First-principles data

gaseous SnF3(OH)⁺, doublet, cation of: trifluoro(hydroxo)tin by ωB97X-D3(BJ) -> Hirshfeld atomic charge of Sn 1.15 e, partial charge per F atom (Hirshfeld) -0.17 e, hydroxo ligand Hirshfeld charge q(OH) 0.38 e, Hirshfeld spin on Sn 0.02, Hirshfeld spin population on each F atom 0.01, Hirshfeld spin population on the hydroxo ligand 0.97